Computed values

Task: estimate the DFT-r2SCAN result for an O vacancy holding one H (charge 0; as H on metal; the missing O was bonded to 1 Ga and 3 Zn; nearest metals Zn at 2.0 Å, Zn at 2.0 Å, Ga at 2.0 Å, Zn at 2.1 Å and Zn at 3.6 Å) in a-Ga-Zn-O (cation ratio Ga:Zn = 1:1) (remark: not checked against measurements; a learned potential made the glass; this form is never the stable one in HSE06).
Answer: In, Ga and H hyperfine-induced ESR width (SD of the full spectrum about its centre) 78.3 mT, standard deviation σ of the entire In, Ga and H hyperfine pattern in ESR after removing the nucleus with the largest contribution 5.2 mT and participation ratio P of the spin distribution (~160-atom cell, whole cell = 1) 0.042

Task: estimate the RPBE ΔSCF on r2SCAN+rVV10 geometries result for a Cl atom (bonded to 3 Ru of the surface) of reacted SiHCl3 (split into Cl2Si (on Ru), H (on Ru) and Cl (on Ru)) on pristine ruthenium (0001) substrate (θ = 0.99 nm⁻²) (remark: its lab check passed, but had no case like this; other products may be lower).
Answer: Cl 2p3/2 binding energy (referenced to the Fermi level, calibrated to one measured line) 198.87 eV

Task: estimate the DFT-HSE06 result for oxygen interstitial close to the SiO$_2$/Si$_3$N$_4$ interface (host a-SiO$_2$, depth from interface 1: 1.9 Å, bonded neighbors: 2 Si at q = +2, 2 Si at q = -2) (remark: one site in one model; includes a wider rearrangement of the stack; the defect moves or rebonds away from this site; not converged with the cell's size; this method missed its lab check).
Answer: (+2/+1) charge transition level above the a-Si$_3$N$_4$ VBM 0.26 eV, separation between the amorphous Si$_3$N$_4$ conduction-band edge and the +2/+1 trap level, E$_C$ − E$_t$ 4.19 eV, (+2/+1) charge transition level above the a-SiO$_2$ VBM 2.67 eV, separation between the amorphous SiO$_2$ conduction-band edge and the +2/+1 trap level, E$_C$ − E$_t$ 4.81 eV, (+1/0) charge transition level above the a-Si$_3$N$_4$ VBM 0.83 eV and separation between the amorphous Si$_3$N$_4$ conduction-band edge and the +1/0 trap level, E$_C$ − E$_t$ 3.62 eV

Task: estimate the RPBE//rev-vdW-DF2 result for the elementary step CH$_3$F* + * → CH$_3$* + F* on Mo(321).
Answer: forward barrier E$_a$,fwd, referenced to the adsorbed reactant 0.52 eV and saddle-point energy with respect to the gaseous reactant 0.45 eV

Q: What does LAK on r2SCAN geometries give for an O atom (bonded to 2 Ga and 1 Zn; 3.85 Å from the defect) at interstitial H (charge -1; as H on metal; nearest metals In at 1.9 Å, In at 2.0 Å, Ga at 2.6 Å, Ga at 3.1 Å and In at 3.1 Å) in amorphous oxide with a metal composition of In:Ga:Zn = 2:2:1 (remark: such values missed their lab check; a learned potential made the glass; usually not the lowest form at this charge)?
A: The oxygen-17 quadrupolar coupling C_Q is 5.19 MHz.

Q: What does ωB97M-V//ωB97X-D3(BJ) give for the gas-phase dissociative ionization e⁻ + GeH3(iBu) → GeH2(iBu) + H⁺ + 2 e⁻ (remark: not checked against measurements)?
A: The thermochemical threshold E$_{th}$(0 K) is 17.00 eV.

Q: What does r2SCAN+rVV10 give for single Li atom on a pristine 2D InSe sheet, one monolayer thick and freestanding (adsorbed state, relaxed) (remark: this method missed its lab check)?
A: The vertical distance from the sheet midplane is 3.89 angstrom.

Task: estimate the optB88-vdW//r2SCAN+rVV10 result for MoCl5 adsorbed on a full inhibitor layer of 1,3-diisopropylimidazol-2-ylidene (bound by IiPr + H* → C9H17N2*; 0.7 per nm²) on amorphous SiO2 with 4.1 OH per nm² (1.45 nm² cell) (remark: not checked against measurements; includes a rearrangement of the surface; one patch of a glass that a learned potential made; the slab has a lower form).
Answer: molecular adsorption energy (negative if bound) -2.21 eV

Task: estimate the DFT-r2SCAN result for the hydrogen-hydrogen pair (H$_{i}$–H$_{i}$) in zinc-blende SiGe (an ordered alloy, charge 0, C2v symmetry).
Answer: d(H–H) at the defect (64-site cell, 1 k-point) 0.763 angstrom and net spin magnetic moment 0 Bohr magnetons

Q: What does r2SCAN+rVV10 give for the reaction O-H* + Ru(chd)(CO)3 → O-Ru(CO)3(chd·H)* (Ru(chd)(CO)3 = tricarbonyl(1,3-cyclohexadiene)ruthenium) on amorphous Ta$_2$O$_5$ surface bearing 4.7 OH groups per nm² (1.27 nm² supercell) (remark: one patch of a glass that a learned potential made; other bonds change too; the slab has a lower form)?
A: The length of the new H-C bond in the product is 1.09 angstrom and the length of the new Ru-O bond in the product is 2.09 angstrom.

Task: estimate the PBE0-D3(BJ)/SMD//B3LYP-D4 with no outer waters result for the aqueous conversion of [Ba(C2H6O7P2)(H2O)6] (distorted capped square antiprismatic, singlet, ligand bound by 1 alcohol OH and 2 phosphoryl O, protonated at coordinated alcohol O and phosphoryl O ×2) to [Ba(C2H6O7P2)(H2O)7] (capped square antiprismatic, singlet, ligand bound by 2 phosphoryl O, protonated at alcohol O and phosphoryl O ×2) (balanced by liquid water; ligand, in any protonation state: 1-hydroxyethane-1,1-diphosphonate) (remark: not checked against measurements).
Answer: ΔG° at 25 °C 16.3 kJ mol⁻¹

Task: estimate the r2SCAN-D4//ωB97X-D3(BJ) result for the gas-phase protolysis Pt(MeCp)(CH3)3 + HI → Pt(MeCp)(CH3)2I + CH4 (remark: the same calculation in ωB97M-V missed its lab check on activation energies).
Answer: relative enthalpy ΔH of the singlet TS in step 1 of 2 at 298 K (separated reactants as zero) 64.5 kJ mol⁻¹

Task: estimate the LAK ΔSCF on r2SCAN geometries result for an O atom (bonded to 3 Hf at 2.07 to 2.18 Å; 4.1 Å into the amorphous HfO2 from the electrode's outer plane) in a stack of amorphous HfO2 between TiN(001) electrodes (remark: atoms' shifts narrowly missed their lab check; one small model of the interface; the stack has a lower, rebuilt form; the shift's zero is unsure by a few tenths of an eV).
Answer: O 1s BE shift (reference: mean peak position in amorphous HfO$_2$, 3–5.5 Å from the metal) -0.20 eV

Q: What does r2SCAN+rVV10 give for a freestanding ($\bar{1}$11)-oriented monoclinic HfO$_2$ (P21/c) thin film with a thickness of 5 cation layers (44 Å² surface cell with 1 O chemisorbed on each side of the slab in a peroxide configuration) (remark: not checked against measurements)?
A: The tensile (+) or compressive (−) surface stress along the cell's 6.69 Å axis is 2.33 N/m, the transverse surface stress (90° to the 6.69 Å cell axis, tensile > 0) is 0.65 N/m and the surface shear stress magnitude along the 6.69 Å cell vector is 0.93 N/m.

Q: What does LAK on r2SCAN geometries give for the O atom (of those within 4 Å) whose 1s level changes most at an O vacancy holding one H (charge -1; with two electrons trapped on metals) in amorphous In-Ga-Zn oxide (In:Ga:Zn = 2:1:1) (remark: such values missed their lab check; a learned potential made the glass; most sites may ionize in a larger cell; some sites aren't minima in HSE06; some sites include a lasting rearrangement of the glass; most sites are probably less stable than at charge +1)?
A: The site-averaged magnitude of C_Q for ¹⁷O (17 sites) is 3.87 MHz, the minimum absolute nuclear quadrupole coupling constant C_Q of oxygen-17 among 17 sites is 1.56 MHz, the maximum absolute nuclear quadrupole coupling constant C_Q of oxygen-17 among 17 sites is 5.73 MHz, the 1σ spread in the magnitude of C_Q(¹⁷O) across 17 sites is 1.26 MHz, the average absolute ¹⁷O quadrupole coupling constant C_Q for the 4 sites where O is bonded to 2 In and 1 Ga is 4.77 MHz and the size of the quadrupole coupling C_Q of ¹⁷O (mean over the 3 sites where it's bonded to 3 In) is 4.82 MHz.

Task: estimate the r2SCAN on HSE06 geometries result for Al on Ga's site next to interstitial N in wurtzite GaN (P63mc) (charge +2, spin 1/2, about C1 symmetry, nucleus: Al with 4 N at 1.84 to 1.91 Å, part of the defect, 1.91 Å from the atom with the most spin).
Answer: ²⁷Al nuclear quadrupole coupling constant (NQCC) 18.4 MHz and local spin population from Voronoi analysis 0.011 electrons

Q: What does RPBE//r2SCAN+rVV10 give for the etch step (*C)3SiH + Br(g) → (*C)3Si• + HBr(g) (Br• taking H) on hydrogen-terminated 4H-SiC(0001) with one Si-H bond per top-layer Si atom (0.98 nm² surface cell) (remark: not checked against measurements; on the hexagonally stacked one of this polytype's two terraces; without the halogen atom's spin-orbit coupling)?
A: The reactant adsorption energy (negative if bound) is -0.30 eV and the energy of reaction for infinitely separated reactants and products is -0.14 eV.

Q: What does one-shot HSE06 on r2SCAN+rVV10 orbitals and geometries give for a Pca2_1 Hf$_{0.5}$Zr$_{0.5}$O$_2$ (010) slab in vacuum (4 cation layers) (polar axis: c, ordering: alternate Hf and Zr planes, adsorbate loading per face: 2 H$_2$O per 27 Å²) (remark: not checked against measurements; sensitive to the arrangement of H; the k-mesh can miss a band edge)?
A: The mean ionization potential (IP) of the top and bottom surfaces is 7.88 eV, the EA (average of both surfaces) is 1.93 eV and the computed band gap E$_g$ (counting any surface states) is 6.0 eV.

Task: estimate the HSE06 on r2SCAN geometries result for an O atom (bonded to 2 In and 2 Zn; to 1 In and 2 Zn without the defect; 2.62 Å from the defect) at interstitial H (charge -1; as H on metal; nearest metals In at 1.8 Å, Zn at 2.3 Å, Zn at 2.6 Å, Zn at 2.7 Å and In at 3.2 Å) in a-In-Zn-O (cation ratio In:Zn = 1:1) (remark: such values missed their lab check; a learned potential made the glass; usually not the lowest form at this charge).
Answer: oxygen-17 quadrupolar coupling C_Q 1.93 MHz

Task: estimate the r2SCAN ΔSCF on r2SCAN+rVV10 geometries result for an N atom (bonded to H and 2 C, and to Si of the surface; donating an H bond to N) of intact adsorbed HNMe2 on amorphous Si$_3$N$_4$ surface with 4.3 NH$_2$ and 4.3 NH groups per nm² (θ = 0.86 nm⁻²) (remark: its lab check passed, but had no case like this; one small patch, and a learned potential made the glass; the surface is metastable, as it has a lower form).
Answer: N 1s binding energy (referenced to the vacuum level of the adsorbate-free surface, calibrated to one measured line) 404.08 eV, N 1s core-level shift with respect to the substrate line 3.06 eV, initial-state part of BE(N 1s) − BE(substrate N 1s) 2.46 eV and relaxation contribution to the N 1s chemical shift with respect to the substrate peak 0.60 eV

Q: What does transition-state theory on optB88-vdW//r2SCAN+rVV10 give for the reaction thiophene → C4H4S* (with its ring open) on clean (110) surface of tungsten (in-plane cell area 1.13 nm², pressure of the gas 10 Pa) (remark: r2SCAN+rVV10 missed its lab check on sticking probabilities; the saddle may be that of another motion)?
A: The Arrhenius activation energy E$_a$ with the adsorbed state as initial state, T = 250 °C is 0.07 eV, the decadic logarithm of the rate coefficient in s⁻¹ for reaction out of the adsorbed state at 250 °C is 12.1, the log10 of the rate constant of the reverse reaction in s⁻¹ at 250 °C is -1.7 and the log10 of the reaction probability per surface collision at 250 °C is 0.0.

Task: estimate the ωB97M-V//r2SCAN+rVV10 result for the reaction Si-H* + aniline → Si-NHPh* + H2 on Si(110), with one H on each top Si atom (1.25 nm² cell) (remark: r2SCAN+rVV10 missed its lab check on barriers).
Answer: E$_a$ from the adsorbed state 2.44 eV and E$_{TS}$ − E(separated reactants) 1.86 eV

Task: estimate the ωB97X-D3(BJ) result for gaseous TiCl4(CO)⁻ (doublet, anion of: carbonyltetrachlorotitanium).
Answer: largest angle subtended at Ti by two Cl atoms 121 °

Task: estimate the r2SCAN with semicore states result for an In atom (bonded to 5 O at 2.09 to 2.32 Å) in amorphous In$_2$O$_3$ (defect-free, melt-quenched sample 2) (remark: such values missed their lab check, which had only other elements; a learned potential made the glass).
Answer: quadrupole coupling constant C_Q of ¹¹⁵In 280 MHz